Calculated properties

## delta′-niobium mononitride, +3% biaxial (0001) strain at constant perpendicular cell length
rSCAN results
density of states within about 0.2 eV of the Fermi level: 0.220 states/eV per atom
mean Fermi velocity: 4.341 10⁵ m/s
energy relative to the unstrained cell: 45.79 meV/atom
mean in-plane stress, positive in tension: 21.37 GPa

## RhAl5 (space group Amm2)
PW91 results
density of states within about 0.2 eV of the Fermi level: 0.395 states/eV per atom

## SnSeTe (space group P-6m2), on the lattice of MoSeTe
rev-vdW-DF2 results
density of states within about 0.2 eV of the Fermi level: 0.643 states/eV per atom

## MnGa2SiO6 (space group P-6m2), at 3 GPa
DFT-PBEsol results
density of states within about 0.2 eV of the Fermi level: 0.187 states/eV per atom
spin polarisation near the Fermi level: -0.76 %
largest spin moment on one atom: 3.756 μB

## L11 PdPt
vdW-DF-C09 results
density of states within about 0.2 eV of the Fermi level: 1.763 states/eV per atom
mean Fermi velocity: 3.563 10⁵ m/s

## GdScSi4 (space group I-4m2), on the lattice of GdYSi4
DFT-PBEsol results
density of states within about 0.2 eV of the Fermi level: 0.494 states/eV per atom
spin polarisation near the Fermi level: -13.23 %
largest spin moment on one atom: 6.719 μB

## A15 V3Pt (space group Pm-3n)
DFT-PBEsol results
density of states within about 0.2 eV of the Fermi level: 1.345 states/eV per atom

## PbSrTa2O6 (space group P4/mmm), ε_biax = +1.5% in the (110) plane
DFT (r2SCAN) results
density of states within about 0.2 eV of the Fermi level: 0.364 states/eV per atom
energy relative to the unstrained cell: 4.647 meV/atom
mean in-plane stress, positive in tension: 3.684 GPa

## lanthanum orthoferrite (space group Pm-3m), fixed LaAlO3 cell
DFT (r2SCAN) results
density of states within about 0.2 eV of the Fermi level: 0.328 states/eV per atom
spin polarisation near the Fermi level: -41.76 %
largest spin moment on one atom: 3.351 μB
observed: unstrained LaFeO3 (Pnma): ordered moment = 4.6 μB (for Fe)

## SnCdSeTe (space group R3m), on the lattice of SnZnSeTe
DFT (LDA) results
density of states within about 0.2 eV of the Fermi level: 0.225 states/eV per atom
mean Fermi velocity: 6.357 10⁵ m/s

## TaNb3C2N2 (space group Pmm2)
DFT-PBEsol results
remark: doubtful: the k-mesh, or the interpolation on it, may be too coarse
density of states within about 0.2 eV of the Fermi level: 0.454 states/eV per atom

## HgNb2 (space group P6_3/mmc), fixed MgNb2 cell
DFT-PBE results
density of states within about 0.2 eV of the Fermi level: 0.566 states/eV per atom

## Pt3PdGeSi3 (space group Pm), ε_biax = +1.5% in the (010) plane
DFT (r2SCAN) results
density of states within about 0.2 eV of the Fermi level: 0.252 states/eV per atom

## AgCd (space group Pm-3m)
PBE+D3 results
density of states within about 0.2 eV of the Fermi level: 0.258 states/eV per atom
mean Fermi velocity: 14.44 10⁵ m/s
elastic constant C11: 65.98 GPa
elastic constant C12: 71.47 GPa
elastic constant C44: 41.42 GPa

## B2 PtAl (space group Pm-3m)
DFT-PBE results
density of states within about 0.2 eV of the Fermi level: 0.336 states/eV per atom
mean Fermi velocity: 10.05 10⁵ m/s

## CdNi3O4 (space group Pm-3m)
DFT-PBE results
density of states within about 0.2 eV of the Fermi level: 0.363 states/eV per atom
spin polarisation near the Fermi level: -31.68 %
largest spin moment on one atom: 1.574 μB

## HgCuBr2 (space group P-4m2)
r2SCAN+D3(BJ) results
density of states within about 0.2 eV of the Fermi level: 0.584 states/eV per atom
mean Fermi velocity: 2.478 10⁵ m/s

## zirconium monosilicide (space group Cmmm)
DFT-PBE results
density of states within about 0.2 eV of the Fermi level: 0.475 states/eV per atom

## GaB2N2Sb (space group Cm), at 8 GPa
DFT (r2SCAN) results
density of states within about 0.2 eV of the Fermi level: 0.247 states/eV per atom

## Pb2BiTaO6 (space group P4/mmm)
DFT (LDA) results
density of states within about 0.2 eV of the Fermi level: 0.176 states/eV per atom

## PtPd2Ni3Si3 (space group Amm2), under +1.12% shear between [010] and [001]
DFT-PBE results
density of states within about 0.2 eV of the Fermi level: 0.253 states/eV per atom
energy relative to the unstrained cell: 0.298 meV/atom
shear stress: 0.675 GPa

## Na3Ag2 (space group P4/mmm), at 2 GPa
DFT (LDA) results
density of states within about 0.2 eV of the Fermi level: 0.269 states/eV per atom

## In3AlP2Bi2 (space group R3m)
DFT (LDA) results
density of states within about 0.2 eV of the Fermi level: 0.162 states/eV per atom

## HfPtS2Te2 (space group Pm)
r2SCAN+rVV10 results
density of states within about 0.2 eV of the Fermi level: 0.127 states/eV per atom